compound; case; functional; remark; result
dimerized Si(100) (2×1) with a monolayer of H, one on each dimer atom; "C atom (in C3H7Cl2Si; bonded to 3 H and C) of the adsorbed product of the step Si-H* + Si(nPr)Cl3 → Si-Si(nPr)Cl2* + HCl, coverage 0.85 per nm²"; r2SCAN ΔSCF on r2SCAN+rVV10 geometries; "not checked against measurements; the product may have lower forms"; "core-level C 1s binding-energy shift (relative to C bonded to 3 H and C in gaseous Si(nPr)Cl3) -1.45 eV; initial-state part of the C 1s shift (relative to C bonded to 3 H and C in gaseous Si(nPr)Cl3) -0.17 eV; final-state (screening) part of the C 1s shift (relative to C bonded to 3 H and C in gaseous Si(nPr)Cl3) -1.28 eV"
pristine NiAl(110); "C atom (bonded to 3 H and C; one of 3 alike) of intact adsorbed GaEt3, coverage 1.08 per nm²"; RPBE ΔSCF on r2SCAN+rVV10 geometries; "not checked against measurements; at best metastable, as a reacted form is lower"; binding-energy shift of the C 1s photoemission line, vacuum-referenced by adding the adsorbate-free surface's work function, relative to C attached to 3 H and one C in gas-phase GaEt3 -1.35 eV
clean (111) surface of rhodium; "C atom (bonded to 3 H and N; one of 9 alike) of intact adsorbed Ta(NMe2)5, coverage 1.01 per nm²"; PBEsol ΔSCF on r2SCAN+rVV10 geometries; "not checked against measurements; at best metastable, as a reacted form is lower; the hole is probably overscreened in this small cell; a charge-transfer final state, so the main line may lie higher"; ΔBE(C 1s) vs. C bonded to 3 H and N in Ta(NMe2)5(g), after adding the work function Φ of the adsorbate-free surface 0.30 eV
monoclinic HfO2; pair made of a C atom occupying an O lattice site and a Sn atom occupying a Hf lattice site (C_O–Sn_Hf), charge -2, on the O site with 4 Hf at 2.14 to 2.25 Å, atom: C with 1 Sn at 2.05 Å, 3 Hf at 2.16 to 2.18 Å and 1 O at 2.62 Å, part of the defect; PBEsol ΔSCF on r2SCAN geometries; such values missed their lab check; C 1s XPS chemical shift vs. interstitial C (q = +4) -11.09 eV